Simulation summary

r2SCAN+D4 gives trigonal Lu2O2Te [P-3m1] (+0.5% biaxial strain in the (10-10) plane) an energy relative to the unstrained cell of 0.610 meV/atom and a mean in-plane stress, positive in tension of 1.097 GPa.
revM06 predicts that tetragonal indium gallium aluminum phosphide InGa2AlP4 [P-4m2] (+0.5% biaxial strain in the (001) plane) has a computed smallest direct gap of 3.373 eV.
r2SCAN+D3(BJ) gives hexagonal La-Au-Sn compound LaAuSn [P6_3mc] (-2% biaxial strain in the (0001) plane) (remark: doubtful: the average over energy may be far from the value at the Fermi level itself, and can even change the other way) a density of states within about 0.2 eV of the Fermi level of 0.359 states/eV per atom.
SOGGA gives Hg4CdSe2Te3 [Imm2] (+1% biaxial strain in the (010) plane) (remark: without LO-TO splitting) a highest zone-center phonon frequency of 171 cm-1.
DFT-r2SCAN gives monoclinic CN2Ti3 [Cm] a formation energy of -1.16 eV/atom.
vdW-DF2 gives LuBrI2 [P21/m] a volume of 39.8 Å³/atom.
DFT-PBEsol gives MoNb5N6 [P-6m2] a phonon-limited resistivity at 300 K of 29.7 μΩ cm.
DFT-PBEsol gives monoclinic Bi2BrS4Sc [C2/m] (remark: doubtful: it relaxed to a cell whose proportions differ from the given one's by over 8%) a formation energy of -0.99 eV/atom.